Computed values

Crystal & Case & Method & Remark & Result \\
\hline
O vacancy close to the SiO2/GaN interface for the two polar orientations of GaN & 3.0 Å into the amorphous SiO2 from interface 1, the Ga face, (0001), of GaN against SiO2, total charge 0, reaction: Si-Si + H2 → Si-H + H-Si & r²SCAN + harmonic transition-state theory & one path at one site in one model; may include a change elsewhere in the stack; only H's modes are counted; no tunnelling; not checked against measurements & forward H/D kinetic isotope effect at 125 °C 1.8; forward H/D kinetic isotope effect at 400 °C 1.9; kinetic isotope effect on the reverse rate constant, k_H/k_D, at 125 °C 2.6; kinetic isotope effect on the reverse rate constant, k_H/k_D, at 400 °C 1.9 \\
bare Cu(111) & ordered monolayer of the amine C10H6F17N (R-NH2 → RNH2*, R = 1H,1H,2H,2H-perfluorodecyl), 3.64 molecules per nm², 2 per cell & rev-vdW-DF2 & - & number of gauche dihedrals in the tail chains 0 per cell; average number of bonds to the surface 1 per molecule; mean bond length between adsorbate N and surface Cu 2.18 Å \\
rutile phase of TiO2 & (100) film strained 25% of the way to the lattice of SnO2, space group Pnn2 & r²SCAN+rVV10 & not checked against measurements & proportion of the valence band edge derived from oxygen states 0.98; proportion of the conduction band edge derived from titanium states 0.96 \\
splitting of chemisorbed SiH3F into adsorbed SiH2F and a hydrogen adatom on Si-terminated TaSi2(10-12) & - & harmonic transition-state theory on RPBE//rev-vdW-DF2 & - & log₁₀ of the forward rate constant k_f (s⁻¹) at 200 °C 12.8; log₁₀ of the forward rate constant k_f (s⁻¹) at 300 °C 12.9; log₁₀ of the forward rate constant k_f (s⁻¹) at 400 °C 13.0; log10 of the backward rate constant in site⁻¹ s⁻¹ at 300 °C and unit coverages 10.5; log10 of the reaction probability per incident gas molecule at 300 °C -1.4 \\
monoclinic hafnium dioxide & Sr substituting for Hf (Sr_Hf), charge -2, atom: Hf with 7 O at 2.00 to 2.29 Å, 3.3 Å from the defect & PBEsol ΔSCF on r²SCAN geometries & such values missed their lab check, which had only other elements; the frozen core may make Hf's shifts 10 to 20% too large & Hf 4f core-electron binding energy shift (ΔCEBE) relative to the pristine lattice -0.60 eV \\
a-GaZnO (Ga:Zn = 1:2) & Ga atom (bonded to 4 O; 3.80 Å from the defect) at interstitial H (charge -1; as a hydroxyl; nearest metals Ga at 2.3 Å, Zn at 2.3 Å, Zn at 2.4 Å, Zn at 2.6 Å and Zn at 2.7 Å) & HSE06 on r²SCAN geometries & such values missed their lab check; a learned potential made the glass; metals trap two of the electrons, and in HSE06 such forms are almost never as stable as charge +1; includes a lasting rearrangement of the glass & nuclear quadrupole coupling constant C_Q of ⁷¹Ga 27.4 MHz \\
a bilayer of α-In2Se3 (fourfold side down) on α-In2Se3 (fourfold side up) in AcBbA AbBcA stacking & at +4% biaxial strain, sites lettered from the bottom, anions in capitals & r²SCAN+rVV10 & not checked against measurements & bilayer energy minus that of the AcBbA BcCaB stacking order 114.60 meV per unit cell; interlayer distance between facing atomic planes 3.969 Å \\
RP-phase Sr2TiO4 & (001) film clamped to the lattice of SrMoO3, space group Fmm2, the ideal Ruddlesden-Popper cell's axes a ≤ b & r²SCAN+rVV10 & this method missed its lab check; functionals disagree on how polar it is; the cell is polar, so this may be a frozen ferroelectric's response; r2SCAN+rVV10 missed a lab check of how strain shifts anatase's soft mode & soft-mode frequency ω_s in the a direction 41 cm^-1; soft-mode frequency ω_s in the b direction 41 cm^-1; soft phonon frequency for polarization along c 221 cm^-1; Δε_soft/ε_ion along a 0.67; Δε_soft/ε_ion along b 0.67; soft-mode fraction of the ionic dielectric constant along c 0.30 \\